Calculated properties

RPBE//r²SCAN+rVV10 run on SiO2 (amorphous, free surface OH: 1.4 nm⁻²), etch step (*O)3Si(OH) + HF(g) + NH3(g) → (*O)2SiF(OH) + *OH + NH3(g) (HF breaking the Si-O back bond, with NH3 as the proton's relay), at the Si that starts bonded to O at 1.62, O at 1.63, O at 1.65 and O at 1.66 Å, whose 1.66 Å bond breaks, 1.45 nm² cell (remark: r2SCAN+rVV10 missed its lab check on barriers; a higher saddle may lie on the way; one patch of a glass that a learned potential made; one site of one small amorphous model; other bonds change too; the saddle covers only a later part of the step; the saddle may be that of another motion; the surface is metastable, as it has a lower form) finished: overall activation energy (maximum energy rise from any state to any later state, desorption included) = 0.48 eV